DFT results

According to DFT (r2SCAN), O2Ti3VZr2 in Imm2 ([010] axis strained uniaxially by -2.4%) has a largest Zr–ligand distance in the first coordination shell of 2.323 angstrom and an avg. transverse strain εT of 0.534 %.

At the DFT (r2SCAN) level, Ba2LaO6Zr in C2/m (at a pressure of 4 GPa) shows a largest Zr–ligand distance in the first coordination shell of 2.091 angstrom and a relative change in volume ΔV/V0 of -3.398 %.

According to r2SCAN+rVV10, S5SeW2Zr in Cm (at a pressure of 1.5 GPa) has a largest Zr–ligand distance in the first coordination shell of 2.657 angstrom and a relative change in volume ΔV/V0 of -3.553 %.

At the DFT (r2SCAN) level, Ga3Hf2Zr in Cmmm ((001)-plane biaxial strain: +2.25%) shows a largest Zr–ligand distance in the first coordination shell of 3.082 angstrom and a strain perpendicular to the (001) plane of -2.114 %.

According to DFT (r2SCAN), GeO4Zr in Cmmm ((001)-plane biaxial strain: +3%) has a largest Zr–ligand distance in the first coordination shell of 2.195 angstrom and a strain perpendicular to the (001) plane of -1.751 %.

At the DFT (r2SCAN) level, Br2ClI3Rb2Zr in Cm ([001] axis strained uniaxially by +2%) shows a largest Zr–ligand distance in the first coordination shell of 2.896 angstrom and an avg. transverse strain εT of -0.465 %.

At the DFT (r2SCAN) level, CoHfNiZr in Amm2 ((001)-plane biaxial strain: +1%) shows a largest Zr–ligand distance in the first coordination shell of 2.699 angstrom and a strain perpendicular to the (001) plane of -1.382 %.

According to hybrid DFT (HSE06), ZrSi2C3 in Imm2 (-2.4% biaxial strain in the (100) plane) has a largest Zr–ligand distance in the first coordination shell of 2.177 angstrom and a strain perpendicular to the (100) plane of 1.144 %.